Simulation summary

HfSi2N4 (space group I-42d) by mBJ -> calculated energy band gap 3.90 eV
ordered W0.75Mo0.25O3 (space group P4mm) by DFT-PBEsol (remark: doubtful) -> min. Mo–1NN distance 1.702 Å
pyrargyrite (Ag3SbS3) (space group R3c), at 1 GPa by DFT-PBEsol -> direction-averaged hole mass mh (harmonic mean) 0.472 m_e
ordered CdSe0.5Te0.5 (space group P3m1) by DFT-PBEsol -> formation enthalpy -0.45 eV/atom
clausthalite (lead monoselenide), +2% biaxial strain in the (111) plane, other dimensions held by DFT-PBEsol -> energy difference ΔE with respect to the unstrained lattice 8.117 meV per atom, mean in-plane normal stress in the tension-positive convention 2.100 GPa
NaScTe2 (space group I4/mcm) by DFT-PBE -> effective mass of electrons 0.60 m_e
Ca3SeTe2 (space group P-6m2) by DFT-PBEsol -> lowest q = 0 optical phonon frequency ν_opt (minus sign if imaginary) 59.79 cm⁻¹
NbTaAl10 (space group P312) by vdW-DF-cx -> cell volume per atom 16.1 Å³ per atom